Computed values

MoO2Br2 adsorbed on Si-terminated Mo3Si(110) precovered with 7.4 Cl per nm², 1.35 nm² cell by rev-vdW-DF2 (remark: the layer rearranges into a higher form than its reference, and a lower one may exist) → minimum adsorbate–surface O–Si distance 1.67 Å, longest intra-adsorbate Mo-Br bond length 2.45 Å, longest intra-adsorbate Mo-O bond length 1.87 Å